Computed values

| compound | system | functional | remark | result |
|---|---|---|---|---|
| Ga_Hf near the a-HfO2/a-InGaZn4O7 interface | 0.7 Å from interface 1 in a-HfO2, coordinated by 5 O | TASK | one site in one model; a metastable level in HSE06; the glass itself may hold the carrier; the same calculation in HSE06 missed its lab check | ε(+1/0) − E_VBM, a-InGaZn4O7 0.21 eV |
| near-interfacial O_i defect in an a-Al2O3/a-InGaZn4O7 stack | interface #2, 0.6 Å into a-InGaZn4O7, bonds: In ×1, O ×1, Zn ×1 for charge 0 and Al ×1, In ×2, Zn ×1 for charge -2 | HSE | one site in one model; a metastable level; the glass itself may hold the carrier; not converged with the cell's size; this method missed its lab check | ε(0/-1) − E_VBM, a-InGaZn4O7 1.83 eV; E_CBM(a-InGaZn4O7) − ε(0/-1) 0.65 eV; ε(0/-1) − E_VBM, a-Al2O3 1.95 eV; E_CBM(a-Al2O3) − ε(0/-1) 3.49 eV |